Calculated properties

Crystal	Symmetry	measured	Method	Result
hexagonal Ba2Th3CSb3	#193	-	DFT (r2SCAN)	density ρ 8.17 g/cm^3; cohesive energy Ec 5.03 eV/atom; N(EF) 0.765 per eV per atom
Mn5CdSb3	P4/nmm	-	DFT (r2SCAN)	density ρ 6.92 g/cm^3; decomposition energy ΔEd (compound minus competing phases) 32 meV atom⁻¹; cohesive energy Ec 2.89 eV/atom; N(EF) 0.29 per eV per atom
trigonal CoPt2 intermetallic	#164	-	DFT (r2SCAN)	density ρ 17.56 g/cm^3; decomposition energy ΔEd (compound minus competing phases) 41 meV atom⁻¹; cohesive energy Ec 5.48 eV/atom; N(EF) 0.84 per eV per atom
Ni4TaW3O16	P2	-	DFT (r2SCAN)	density ρ 8.05 g/cm^3; decomposition energy ΔEd (compound minus competing phases) 31 meV atom⁻¹; cohesive energy Ec 6.02 eV/atom; N(EF) 0.23 per eV per atom
tetragonal vanadium germanide (V5Ge3)	#140	-	DFT (r2SCAN)	density ρ 7.08 g/cm^3; decomposition energy ΔEd (compound minus competing phases) -34 meV atom⁻¹; cohesive energy Ec 4.80 eV/atom; N(EF) 0.34 per eV per atom
tetragonal Ti3ReNiCu3 intermetallic	#99	-	DFT (r2SCAN)	density ρ 8.94 g/cm^3; decomposition energy ΔEd (compound minus competing phases) 1 meV atom⁻¹; cohesive energy Ec 5.03 eV/atom; N(EF) 0.40 per eV per atom
tetragonal scandium boride (ScB4)	#127	-	DFT (r2SCAN)	density ρ 3.12 g/cm^3; decomposition energy ΔEd (compound minus competing phases) 24 meV atom⁻¹; cohesive energy Ec 6.29 eV/atom; N(EF) 0.11 per eV per atom
tetragonal lanthanum ruthenium germanide (LaRu2Ge2)	#139	-	DFT (r2SCAN)	density ρ 8.58 g/cm^3; decomposition energy ΔEd (compound minus competing phases) -129 meV atom⁻¹; cohesive energy Ec 5.59 eV/atom; N(EF) 0.38 per eV per atom
monoclinic Ag2Ga2AlO5(OH)	#11	-	DFT (r2SCAN)	density ρ 6.27 g/cm^3; decomposition energy ΔEd (compound minus competing phases) 22 meV atom⁻¹; cohesive energy Ec 4.62 eV/atom
monoclinic sodium zirconium nitride (Na2Zr7N10)	#11	-	DFT (r2SCAN)	density ρ 5.46 g/cm^3; decomposition energy ΔEd (compound minus competing phases) 39 meV atom⁻¹; cohesive energy Ec 6.36 eV/atom
trigonal zirconium telluride (ZrTe2)	#165	ZrTe2 (P-3m1): density 6.38 g/cm³, cohesive energy 4.58 eV per atom (heats of formation)	r2SCAN+rVV10	density ρ 5.85 g/cm^3; decomposition energy ΔEd (compound minus competing phases) 25 meV atom⁻¹; cohesive energy Ec 4.69 eV/atom; N(EF) 0.20 per eV per atom
hexagonal Zr2CSb2	#194	-	DFT (r2SCAN)	density ρ 6.30 g/cm^3; cohesive energy Ec 5.49 eV/atom; N(EF) 0.284 per eV per atom
InO(NO3)	P21/c	-	rev-vdW-DF2	density ρ 4.01 g/cm^3; decomposition energy ΔEd (compound minus competing phases) 30 meV atom⁻¹
B2 RbF	-	RbF (NaCl structure, Fm-3m): density 3.844 g/cm³ (298 K, X-ray density, X-ray diffraction), cohesive energy 3.54 eV per atom	DFT (r2SCAN)	density ρ 4.51 g/cm^3; decomposition energy ΔEd (compound minus competing phases) 52 meV atom⁻¹; cohesive energy Ec 3.63 eV/atom
cubic lead bismuth telluride (Pb3BiTe4)	#221	-	r2SCAN+rVV10	density ρ 8.14 g/cm^3; decomposition energy ΔEd (compound minus competing phases) 54 meV atom⁻¹; cohesive energy Ec 3.08 eV/atom; N(EF) 0.39 per eV per atom
orthorhombic manganese iridium boride (Mn2IrB2)	#65	-	DFT (r2SCAN)	density ρ 10.84 g/cm^3; decomposition energy ΔEd (compound minus competing phases) 28 meV atom⁻¹; cohesive energy Ec 5.60 eV/atom; N(EF) 0.28 per eV per atom
tetragonal Zr3Si4Se	#119	-	DFT (r2SCAN)	density ρ 5.46 g/cm^3; decomposition energy ΔEd (compound minus competing phases) 9 meV atom⁻¹; cohesive energy Ec 5.72 eV/atom; N(EF) 0.28 per eV per atom
orthorhombic MoPO4	#63	-	DFT (r2SCAN)	density ρ 4.57 g/cm^3; decomposition energy ΔEd (compound minus competing phases) 19 meV atom⁻¹; cohesive energy Ec 5.53 eV/atom
monoclinic cobalt osmium arsenide (CoOs3As8)	#10	-	DFT (r2SCAN)	density ρ 10.21 g/cm^3; cohesive energy Ec 4.58 eV/atom; N(EF) 0.097 per eV per atom
orthorhombic cobalt telluride (CoTe2)	#60	CoTe2 (marcasite, Pnnm): density 8 g/cm³ (from X-ray cell), cohesive energy 3.1 eV per atom (atomization enthalpy at 298 K, emf cell)	DFT (r2SCAN)	density ρ 7.81 g/cm^3; decomposition energy ΔEd (compound minus competing phases) 31 meV atom⁻¹; cohesive energy Ec 3.23 eV/atom; N(EF) 0.32 per eV per atom
CsCdAs	P4/nmm	-	r2SCAN+rVV10	density ρ 5.75 g/cm^3; decomposition energy ΔEd (compound minus competing phases) -88 meV atom⁻¹; cohesive energy Ec 2.29 eV/atom
tetragonal hafnium antimonide (Hf2Sb)	#139	-	DFT (PBEsol)	density ρ 12.41 g/cm^3; decomposition energy ΔEd (compound minus competing phases) 31 meV atom⁻¹; N(EF) 0.65 per eV per atom
trigonal barium palladium silicide (Ba2Pd6Si)	#164	-	DFT (r2SCAN)	density ρ 8.66 g/cm^3; cohesive energy Ec 4.24 eV/atom; N(EF) 0.238 per eV per atom
Cu2HgSnTe4	Pna21	Cu2HgSnTe4 (tetragonal, I-42m): density 6.7539 g/cm³ (calculated from lattice parameters, X-ray diffraction)	r2SCAN+rVV10	density ρ 6.65 g/cm^3; decomposition energy ΔEd (compound minus competing phases) 38 meV atom⁻¹; cohesive energy Ec 2.94 eV/atom
α-MoSi2	I4/mmm	density 6.31 g/cm³ (C11_b)	DFT (r2SCAN)	density ρ 6.30 g/cm^3; decomposition energy ΔEd (compound minus competing phases) -147 meV atom⁻¹; cohesive energy Ec 5.45 eV/atom; N(EF) 0.07 per eV per atom
trigonal cesium cobalt arsenide (CsCo20As6)	#164	-	DFT (r2SCAN)	density ρ 7.92 g/cm^3; decomposition energy ΔEd (compound minus competing phases) 103 meV atom⁻¹; cohesive energy Ec 4.19 eV/atom; N(EF) 0.78 per eV per atom
trigonal rubidium thorium phosphide (RbTh2P3)	#164	-	r2SCAN+rVV10	density ρ 6.03 g/cm^3; decomposition energy ΔEd (compound minus competing phases) 7 meV atom⁻¹; cohesive energy Ec 5.36 eV/atom
orthorhombic hafnium tin oxide (HfSn3O8)	#47	-	DFT (r2SCAN)	density ρ 7.50 g/cm^3; cohesive energy Ec 5.58 eV/atom
orthorhombic TiPt5Cu4 intermetallic	#65	-	DFT (r2SCAN)	density ρ 15.49 g/cm^3; decomposition energy ΔEd (compound minus competing phases) 26 meV atom⁻¹; cohesive energy Ec 5.31 eV/atom; N(EF) 0.60 per eV per atom
hexagonal ordered PtSn0.5Ge0.5	#187	-	DFT (r2SCAN)	density ρ 12.84 g/cm^3; decomposition energy ΔEd (compound minus competing phases) 53 meV atom⁻¹; cohesive energy Ec 5.11 eV/atom; N(EF) 0.39 per eV per atom
tetragonal yttrium zirconium nitride (Y8ZrN11)	#123	-	DFT (r2SCAN)	density ρ 5.30 g/cm^3; cohesive energy Ec 6.27 eV/atom; N(EF) 0.168 per eV per atom
cubic yttrium zirconium nitride (YZr3N4)	#221	-	DFT-LDA	density ρ 7.20 g/cm^3; decomposition energy ΔEd (compound minus competing phases) 43 meV atom⁻¹; N(EF) 0.28 per eV per atom